DFT results

formula & symmetry & system & theory & remark & result \\
\hline
unsupported ultrathin film of rutile-phase GeO2 (P42/mnm) consisting of 10 cation planes parallel to (001) & - & 2×2 cell, with 4 HF taken up on each face per 78 Å² cell & one-shot HSE06 on r²SCAN+rVV10 orbitals and geometries & this method missed its lab check; sensitive to the arrangement of H; the k-mesh can miss a band edge & bulk-referenced ionization potential (average of the two surfaces) 8.59 eV \\
Pt(111) (clean surface) & - & O atom (bonded to C, and to Pt of the surface) of intact adsorbed acetic acid, coverage 0.94 per nm² & PBEsol ΔSCF on r²SCAN+rVV10 geometries & - & binding energy of the O 1s photoemission line (zero at the Fermi level, calibrated using one measured line) 531.85 eV \\
H-terminated Si(110) (one H per surface Si atom) & - & etch step (*Si)(*SiH)2Si(OCH3) + HCl(g) → (*Si)(*SiH)SiCl(OCH3) + *SiH2 (HCl breaking the Si-Si chain bond), 1.25 nm² cell & r²SCAN+rVV10 & its k-points omit Γ, so the gap may be too wide & highest occupied orbital energy of the initial slab on the absolute vacuum scale -5.06 eV; slab conduction band minimum (CBM) including surface states, relative to vacuum, before reaction -2.97 eV \\
hydroxylated m-HfO2(-111) (2.3 terminal OH, 2.3 bridging OH and 2.3 H2O nm⁻²) & - & reaction O-H* + MoO2Cl2 → O-MoO2Cl* + HCl (first ligand exchange), 1.31 nm² cell & RPBE//r²SCAN+rVV10 & not checked against measurements; other bonds change too & reaction energy after byproduct desorption, relative to the separated reactants -0.12 eV; reaction energy ΔEr before product desorption, referenced to the separated reactants -0.13 eV; E_des of the gas-phase product 0.01 eV \\
reaction of HF with Ga(NH2)2(NH3)–NHGa(NH2)2(NH3) (model compound for GaN) that cleaves the Ga–N linkage in aqueous solution & - & 3 further explicit waters, etchant at 1 mol/L, a path on which the metal first binds the new group & LC-ωPBE-D3(BJ)/SMD//B3LYP-D4 & this method missed its lab check; includes the metal's uptake of water; the metal may hold too few waters; forms with a further bridge, which can be much lower, were left out & ΔGRC relative to isolated reactants (T = 25 °C) -167.6 kJ mol⁻¹; ΔG_TS1 relative to the sum of the isolated reactants (Ga–F bond making, T = 25 °C) -117.7 kJ mol⁻¹; G(intermediate) − G(separated reactants) at 25 °C (bond intact, new non-aqua ligand on the metal) -137.4 kJ mol⁻¹; ΔG of TS2 vs. separated reactants (Ga–N cleavage, 25 °C) -97.0 kJ mol⁻¹; relative Gibbs energy of the post-reaction complex (25 °C, separated reactants as zero) -152.3 kJ mol⁻¹ \\
substitutional Be on the Ta site in amorphous Ta4N5 & - & mean over sites & RPBE on r²SCAN geometries & not checked against measurements; a learned potential made the glass; some hops don't start from their lowest state; only 2 sites gave a value; sites were chosen for an easy hop of the host's atom & activation barrier for a jump into an adjacent vacant Ta site 0.30 eV \\
the reaction SiCl4* → SiCl3* + Cl* on Ru/Si-terminated CsCl-type RuSi(110) precovered with 12.3 F per nm² & - & 0.97 nm² cell & rev-vdW-DF2 & this method missed its lab check on clean surfaces' barriers; the layer has a lower arrangement that the search missed; the surface itself rearranges; counts from the reactant's rearranged layer; the top may be too high, as its layer is in a higher form than the reactant's; may include a further rebuilding of the surface; only an estimate, as no saddle converged; DFT didn't follow the whole path & transition-state level on the energy profile, with the gas-phase reactant as zero 2.97 eV \\
disilicon dinitride oxide & #36 & substitutional vanadium on the Si site, charge -1, spin 1, about C1 symmetry, nucleus: O with 1 Si at 1.59 Å and 1 V at 1.81 Å, 1.81 Å from the atom with the most spin & r²SCAN on HSE06 geometries & - & ¹⁷O quadrupole coupling constant -2.38 MHz; N↑ − N↓ in the atom's Voronoi cell 0.024 electrons \\